First-principles data

crystal  space group  system  functional  remark  surface formation energy [J/m^2]  experimental value
ZnCdO2 (11-20) surface  R3m  8.4 Å thin film  PBE+D3(BJ)  -  1.07  -
Zr2NbN3  P-3m1  (10-10) surface, 5.5 Å film  optB88-vdW  doubtful: it includes the strain energy of another functional's geometry  2.67  -
Al4Ba (100) surface  I4/mmm  9.0 Å thin film  WC  doubtful: it includes the strain energy of another functional's geometry  0.95  -
B2 FeAl (110) surface  -  4.0 Å thin film  DFT-PBE  doubtful: it includes the strain energy of another functional's geometry  1.75  -
beta-Si3N4  P63/m  (0001) surface, 4.4 Å film  vdW-DF  doubtful: it includes the strain energy of another functional's geometry  2.96  Si3N4 (phase not stated): mean surface energy = 1.8 J/m² (clean powder)
MoTiSi4 (110) surface  F222  8.2 Å thin film  DFT-PBE  -  2.26  -
MoTi (100) surface  Cmmm  11.1 Å thin film  SevenNet-l3i5 (machine-learned potential)  -  2.13  -
Co2Sb (100) surface  P4/nmm  3.7 Å thin film  DFT-PBEsol  -  1.38  -
ZrGeSi  F222  (110) surface, 8.9 Å film  DFT-r2SCAN  doubtful: it includes the strain energy of another functional's geometry  1.91  -
cubic boron arsenide (110) surface  F-43m  8.5 Å thin film  SevenNet-l3i5 (machine-learned potential)  -  1.03  -
HfZr2CN2  P-3m1  (10-10) surface, 11.2 Å film  DFT-PBE  doubtful: it includes the strain energy of another functional's geometry  2.77  -
TiHfN2 (110) surface  P4/mmm  6.6 Å thin film  DFT-PBEsol  -  1.54  -
La3Sc  Imm2  (100) surface, 9.0 Å film  optB88-vdW  doubtful: it includes the strain energy of another functional's geometry  0.89  -
Ni2GeSi (010) surface  Pmc21  11.5 Å thin film  DFT-PBE  -  1.89  -
Nb2TaCN2 (001) surface  Immm  14.2 Å thin film  rev-vdW-DF2  doubtful: it includes the strain energy of another functional's geometry  2.09  -
monoclinic hafnium dioxide (010) surface  -  5.2 Å thin film  DFT (LDA)  doubtful: it includes the strain energy of another functional's geometry  3.01  -